gaseous BMe2(OtBu) (name: (tert-butoxy)dimethylborane) was studied in binary-encounter-Bethe (BEB) theory on G0W0 levels//ωB97X-D3(BJ) (remark: not checked against measurements), where its electron-impact ionization rate constant (Maxwellian EEDF, Te = 2 eV) equals 3e-16 m³/s, its electron-impact ionization rate constant (Maxwellian EEDF, Te = 3 eV) equals 3.1e-15 m³/s, its electron-impact ionization rate constant (Maxwellian EEDF, Te = 5 eV) equals 2.4e-14 m³/s and its electron-impact ionization rate constant (Maxwellian EEDF, Te = 10 eV) equals 1.4e-13 m³/s.
The Ga–H complex (Ga_Ti–H_i) in rutile O2Ti in P4_2/mnm, No. 136 (charge -1, spin 1/2, about C1 symmetry, nucleus: Ti with 6 O at 1.95 to 2.04 Å, with the most spin) was studied in HSE06 hybrid DFT (remark: not checked against measurements), where its e²qQ/h of ⁴⁷Ti equals 24.7 MHz and its asymmetry of the EFG tensor equals 0.06.
Within rev-vdW-DF2, the band of the bend of OH bonded to Si (mixed with the Si-O stretch of OH bonded to Si; one mode per cell) at the reacting site after the step O-H* + Hf(MeCp)2Me(OMe) → O-Hf(MeCp)2Me* + MeOH on alpha-cristobalite SiO2 (101) surface carrying 4.9 × 10¹⁴ single silanols/cm² (cell area 1.6 nm²) (remark: not checked against measurements; the product may have lower forms) is found to have an absolute IR intensity A per cell (E-field perpendicular to the surface) of 56 km/mol.
Vanadium replacing Si in 3C-CSi in F-43m, No. 216 (total magnetic moment 0 μB for q = +1 and 1 μB for q = 0) was studied in HISS (remark: such barriers missed their lab check, and real ones can be far lower), where its nonradiative electron capture barrier in the Marcus approximation, charge state +1 before capture equals 0.98 eV, its classical hole capture barrier at charge 0 from the configuration coordinate diagram equals 0.39 eV and its Marcus barrier for hole capture in charge state 0 equals 0.34 eV.
Within HSE06 on r2SCAN geometries, a Ga atom (bonded to 5 O at 1.87 to 2.00 Å) in amorphous gallium zinc oxide with an atomic Ga:Zn ratio of 2:1 (defect-free, melt-quenched sample 5) (remark: such values missed their lab check; a learned potential made the glass) is found to have a ⁷¹Ga QCC (C_Q) of 18.1 MHz.
Within binary-encounter-Bethe (BEB) theory on G0W0 levels//ωB97X-D3(BJ), gaseous OsI4 (name: osmium tetraiodide) (remark: not checked against measurements) is found to have an electron-impact ionization rate constant (Maxwellian EEDF, Te = 2 eV) of 2e-15 m³/s, an electron-impact ionization rate constant (Maxwellian EEDF, Te = 3 eV) of 1.3e-14 m³/s, an electron-impact ionization rate constant (Maxwellian EEDF, Te = 5 eV) of 6.6e-14 m³/s and an electron-impact ionization rate constant (Maxwellian EEDF, Te = 10 eV) of 2.7e-13 m³/s.
An interstitial Ta atom (Ta_i) in α-Al2O3 in R-3c, No. 167 (charge +1, spin 1, about S6 symmetry, nucleus: Al with 6 O at 1.85 to 1.98 Å, 5.15 Å from the atom with the most spin, mean of 6 alike) was studied in HSE06 hybrid DFT (remark: the isotropic part lacks core polarization), where its isotropic ²⁷Al HFCC equals 0.65 MHz and its b(²⁷Al) = (A∥ − A_iso)/2 equals 0.19 MHz.
A Ga atom (bonded to 4 O; 3.89 Å from the defect) at interstitial H (charge -1; as H on metal; nearest metals Ga at 1.5 Å, Ga at 2.6 Å, Ga at 2.6 Å, In at 2.9 Å and Zn at 3.2 Å) in amorphous In-Ga-Zn oxide (In:Ga:Zn = 1:4:1) was studied in r2SCAN meta-GGA (remark: such values missed their lab check; a learned potential made the glass; usually not the lowest form at this charge; includes a lasting rearrangement of the glass), where its ⁷¹Ga QCC (C_Q) equals -15.6 MHz and its asymmetry ηQ of the quadrupole coupling tensor equals 0.12.
Within r2SCAN+rVV10, MoS2 in P63/mmc (2H polytype, in tension along [0001], other stresses relaxed) is found to have a Mo-S bond length (most elongated bond of this type) under a tensile strain of 15% of 2.405 Å.
The band of the C-H stretch of CH bonded to two C and two Mo (the higher in wavenumber of 2 such; one mode per cell) at the reacting site after the step C5H5* → C5H4* + H* (earlier: Cp is adsorbed alone) on bare molybdenum (110) substrate (cell area 1.1 nm²) was studied in GGA-PBEsol (remark: not checked against measurements; the product may have lower forms), where its absolute IR intensity A per cell (E-field perpendicular to the surface) equals 0.0 km/mol.
one Ar atom on free-standing graphene with a divacancy rebuilt as three pentagons and three heptagons (at the penetration transition state) was studied in r2SCAN+rVV10 (remark: bonds of the sheet break open; the path crosses beside the opening), where its host-sheet strain energy E_strain equals 11.49 eV and its total magnetization equals 0.00 μB.
Within optB88-vdW//rev-vdW-DF2, CH3CH2OH adsorbed on Ru(0001) precovered with 2.0 CH2CHCHCH2 per nm² (1.02 nm² cell) (remark: the same calculation in rev-vdW-DF2 missed its lab check on clean surfaces; it binds differently on the clean surface) is found to have a coverage-induced change in adsorption energy from the clean surface (positive if weaker) of 0.14 eV.
Within transition-state theory with Eckart tunneling on PBE0-D3(BJ)//ωB97X-D3(BJ), the gas-phase protolysis Mo((CH3)3CN)2(N(CH3)2)2 + H2O2 → Mo((CH3)3CN)2(N(CH3)2)(OOH) + HN(CH3)2 (remark: the same calculation in ωB97M-V missed its lab check on rates; overstated, as the saddle lies below the reactants) is found to have a decadic logarithm of the reaction rate constant in cm³ per molecule per second at 100 °C in the high-pressure limit of -15.6, a decadic logarithm of the reaction rate constant in cm³ per molecule per second at 200 °C in the high-pressure limit of -15.7, a decadic logarithm of the reaction rate constant in cm³ per molecule per second at 300 °C in the high-pressure limit of -15.7 and a decadic logarithm of the reaction rate constant in cm³ per molecule per second at 400 °C in the high-pressure limit of -15.7.
Within RPBE//rev-vdW-DF2, HF* dissociation to F* and H* on the Ir(100) surface (remark: not checked against measurements) is found to have an energy of reaction with all species adsorbed separately of -0.15 eV.
Within r2SCAN on HSE06 geometries, the La–vacancy complex (La_Zr–V_O) in O4SiZr in I4_1/amd, No. 141 (charge -2, spin 1/2, about Cs symmetry, nucleus: Si with 3 O at 1.69 to 1.72 Å, 3.03 Å from the atom with the most spin) (remark: the isotropic part lacks core polarization) is found to have an isotropic part of the ²⁹Si hyperfine tensor of -98.8 MHz and an anisotropic ²⁹Si hyperfine constant b (A∥ = a + 2b) of -9.75 MHz.
Within r2SCAN+rVV10//rev-vdW-DF2, hydrogen loss from adsorbed SiH2OCH(CH3)2 (SiH2OCH(CH3)2* → SiHOCH(CH3)2* + H*) on the Si/Ti-terminated C54-TiSi2(131) slab with bulk axes a < b < c (remark: the same calculation in rev-vdW-DF2 missed its lab check) is found to have an activation energy from the adsorbed reactant of 0.78 eV.